Calculated properties

PET-OMAD-S (machine-learned potential) gives the (11-20) surface of Ga2AlPAs2 (P3m1) (4.0 Å film) a specific surface energy of 0.63 J/m^2.

PBE predicts that the (100) facet of titanium silicide (TiSi) (Cmmm) (14.5 Å film) has a specific surface energy of 1.59 J/m^2.

PBEsol+D3 predicts that the (110) surface of CsCl-type RbI (Pm-3m) (12.3 Å film) has a specific surface energy of 0.27 J/m^2.

PET-OMat-S (machine-learned potential) gives the (110) facet of zirconium hafnium nitride (ZrHfN2) (P4/mmm) (6.8 Å film) a specific surface energy of 1.13 J/m^2.

BLYP predicts that the (11-20) surface of TiCu (P-6m2) (5.4 Å film) (remark: doubtful: it includes the strain energy of another functional's geometry) has a specific surface energy of 1.30 J/m^2.

PBE predicts that the (10-10) facet of SiPb (P63mc) (3.8 Å film) has a specific surface energy of 0.44 J/m^2.

rev-vdW-DF2 gives the (100) surface of orthorhombic PtSi (Pnma) (11.2 Å film) (remark: doubtful: it includes the strain energy of another functional's geometry) a specific surface energy of 1.77 J/m^2.

PET-OMat-S (machine-learned potential) gives the (010) facet of Ge2BiSbTe5 (Cm) (12.3 Å film) a specific surface energy of 0.06 J/m^2.

PBEsol gives the (010) facet of intermetallic NbW (Cmmm) (11.2 Å film) (remark: doubtful: it includes the strain energy of another functional's geometry) a specific surface energy of 2.92 J/m^2.

MACE-MPA-0 (machine-learned potential) gives the (10-11) facet of corundum-type In2S3 (8.2 Å film) a specific surface energy of 0.00 J/m^2.

PBEsol gives the (10-10) facet of α-Co (P63/mmc) (6.4 Å film) a specific surface energy of 2.71 J/m^2. In the lab, Co (β (HCP), P63/mmc) shows a mean surface energy of 2.1 J/m².

SevenNet-0 (machine-learned potential) predicts that the (010) facet of Hf4CN3 (C2/m) (6.4 Å film) has a specific surface energy of 2.27 J/m^2.

PBEsol predicts that the (100) facet of MoSi2-type Zr2Pd (I4/mmm) (6.6 Å film) has a specific surface energy of 2.07 J/m^2.

rev-vdW-DF2 gives the (001) facet of intermetallic Zn2Al5 (C2/m) (8.3 Å film) (remark: doubtful: it includes the strain energy of another functional's geometry) a specific surface energy of 1.05 J/m^2.

MACE-MPA-0 (machine-learned potential) predicts that the (10-10) facet of intermetallic MgYAg (P-62m) (13.1 Å film) has a specific surface energy of 0.97 J/m^2.

MACE-MPA-0 (machine-learned potential) predicts that the (10-10) facet of Hf3Sb2S3 (P-62m) (6.3 Å film) has a specific surface energy of 1.32 J/m^2.

PBE predicts that the (110) facet of intermetallic HfW (Pm-3m) (11.6 Å film) (remark: doubtful: it includes the strain energy of another functional's geometry) has a specific surface energy of 2.14 J/m^2.

PBE predicts that the (10-10) surface of Ir3CuCo2Al6 (P-3m1) (7.3 Å film) has a specific surface energy of 2.02 J/m^2.

PET-OMAD-S (machine-learned potential) predicts that the (110) facet of molybdenum boride (MoB4) (Immm) (12.6 Å film) has a specific surface energy of 2.28 J/m^2.

LDA predicts that the (010) facet of intermetallic CaAg (Cmcm) (22.8 Å film) (remark: doubtful) has a specific surface energy of 0.86 J/m^2.

MACE-MPA-0 (machine-learned potential) gives the (0001) surface of ilmenite NiTiO3 (R-3) (13.6 Å film) a specific surface energy of 1.88 J/m^2.

PBE predicts that the (001) facet of FeB-type HfSi (7.9 Å film) has a specific surface energy of 2.30 J/m^2.

LDA predicts that the (11-20) facet of ferroelectric LiTaO3 (5.1 Å film) (remark: doubtful: it includes the strain energy of another functional's geometry) has a specific surface energy of 1.49 J/m^2.

r2SCAN+SOC gives the (010) facet of Pt3Se2Te4 (Cm) (6.0 Å film) (remark: doubtful: it includes the strain energy of another functional's geometry) a specific surface energy of 0.78 J/m^2.